{"compound": "SrMnTeO6", "space_group": "P312", "system": "neutral Mn interstitial, 27-atom cell, from the pure elements", "method": "DFT-LDA", "remark": "doubtful: it includes the strain energy of another functional's geometry", "formation energy [eV]": 1.98}
{"compound": "beryllium dihydride", "space_group": "I-42d", "system": "neutral H monovacancy (V_H), 48-atom cell, Be-rich", "method": "rev-vdW-DF2", "remark": "doubtful: it includes the strain energy of another functional's geometry", "formation energy [eV]": 1.65}
{"compound": "GeSi7", "space_group": "Pmn21", "system": "neutral Si monovacancy (V_Si) (site 7 of 7), 32-atom cell, Si-rich", "method": "SevenNet-0 (machine-learned potential)", "formation energy [eV]": 1.42}
{"compound": "KIBr6", "space_group": "C2/m", "system": "neutral Br-on-I antisite defect (Br_I), 40-atom cell, from the pure elements", "method": "DFT (PBEsol)", "formation energy [eV]": 0.52}
{"compound": "Sc3Ag3InSe8", "space_group": "R-3m", "system": "neutral In-on-Sc antisite defect (In_Sc), 30-atom cell, from the pure elements", "method": "DFT (PBEsol)", "formation energy [eV]": 2.92}
{"compound": "ScNi2Ga", "space_group": "Fm-3m", "system": "neutral Sc vacancy, 32-atom cell, from the pure elements", "method": "MACE-MPA-0 (machine-learned potential)", "formation energy [eV]": 2.58}
{"compound": "Hg4Se3Te", "space_group": "Pmn21", "system": "neutral Hg vacancy (site 1 of 3), 32-atom cell, from the pure elements", "method": "DFT (PBEsol)", "remark": "doubtful", "formation energy [eV]": 1.87}
{"compound": "Fe9O10", "space_group": "P-1", "system": "neutral Fe interstitial, 38-atom cell, Fe-rich", "method": "DFT (r2SCAN)", "remark": "not the ground state; doubtful", "formation energy [eV]": 1.33}
{"compound": "CaCoMnGe2", "space_group": "I-4m2", "system": "neutral Ge-on-Mn antisite defect (Ge_Mn), 25-atom cell, from the pure elements", "method": "optPBE-vdW", "remark": "doubtful: it includes the strain energy of another functional's geometry", "formation energy [eV]": 1.36}
{"compound": "SrMgAl3", "space_group": "I-4m2", "system": "neutral Mg monovacancy (V_Mg), 45-atom cell, from the pure elements", "method": "DFT (PBEsol)", "formation energy [eV]": 0.88}
{"compound": "Ga3AlP2Sb2", "space_group": "P3m1", "system": "neutral Sb monovacancy (V_Sb) (next to 3 Al and 1 Ga), 32-atom cell, from the pure elements", "method": "PET-OMat-S (machine-learned potential)", "formation energy [eV]": 2.33}
{"compound": "Mg2RuCoSb2", "space_group": "C2/c", "system": "neutral Co monovacancy (V_Co), 24-atom cell, from the pure elements", "method": "DFT (PBEsol)", "formation energy [eV]": 0.15}